Calculated properties

Crystal & Symmetry & System & Functional & Remark & Result \\
\hline
Ca2EuO8V2 & R-3m & 151Eu nuclear gamma resonance (NGR) spectrum & DFT (r2SCAN) & - & Eu Mössbauer isomer shift with respect to EuF3 -11.8 mm/s; quadrupole coupling eQV_zz at the Eu site -34.71 mm/s; electric field gradient Vzz at Eu -27.6 ×10²¹ V/m²; electric field gradient asymmetry η at the europium nucleus 0.00 \\
Ca2LaNi2Pt7 & R-3m & - & DFT (r2SCAN) & - & Ni-site μ_spin magnitude (incl. SOC) 0.51 Bohr magnetons \\
Ag2GeTe3 & Cmc21 & - & r²SCAN+rVV10 & - & energy separation between the two highest valence bands 0.00 eV \\
Al2GaRhSc3Si2 & Amm2 & - & DFT (r2SCAN) & metallic, and in good metals electrons carry most of the heat & bulk-to-shear modulus ratio 1.40; longitudinal acoustic velocity 7.10 km/s; transverse sound velocity 4.29 km/s; mean acoustic wave velocity 4.75 km/s; θ_Debye 551 K; κ_min 1.3 W/(m K) \\
Au6SnY & C2/m & - & DFT (r2SCAN) & - & small-sphere absorption in water over the 400–700 nm range 17 μm²/μm³; small-sphere absorption in water over the 700–1350 nm range 2.8 μm²/μm³ \\
FeNi2O6Pa & R3 & - & hybrid DFT (HSE06) & - & maximum magnitude of the atomic-sphere moment μ(Fe) 4.04 Bohr magnetons; maximum magnitude of the atomic-sphere moment μ(Ni) 1.69 Bohr magnetons; maximum magnitude of the atomic-sphere moment μ(O) 0.11 Bohr magnetons \\
Cu2GeMnSe4 & I-42m & - & DFT (r2SCAN) & - & ΔE to next VB (same spin) 0.00 eV \\
Ho(CO3)(OH) & P212121 & - & DFT (r2SCAN) & - & electron effective mass along [001] 5.6 m0; a-axis electron effective mass 6.3 m0; effective electron mass in the b direction 6.7 m0 \\
Bi3In & C222 & - & r²SCAN+rVV10 & - & hyperbolic bandwidth 0.00 eV; average imaginary part of the interband relative permittivity (800–2500 nm) 68 \\
Pt2Rh4Ta & P1 & - & DFT (r2SCAN) & - & average partial charge on tantalum by Bader partitioning 1.71 e; average partial charge on rhodium by Bader partitioning -0.15 e; average partial charge on platinum by Bader partitioning -0.56 e \\
Na4Sr3As4 & Immm & - & r²SCAN+rVV10 & - & DOS effective mass md* of the conduction band 1.3 m0; NC (300 K) 3.7e+19 per cm³; energy distance from the lowest conduction band to the next 1.45 eV; mh 0.50 m0; mh* (DOS) 0.66 m0; effective density of states in the valence band at 300 K 1.3e+19 per cm³ \\
KTl2PaS4 & P2/m & - & r²SCAN+rVV10 shifted to the HSE06 gap & - & n∞ 2.53; ε∞ 6.40; index of refraction n for 589 nm light 2.78; birefringence in the long-wavelength limit 0.298; Δn(589 nm) 0.448; direct absorption edge (α = 1 μm⁻¹) 2.45 eV \\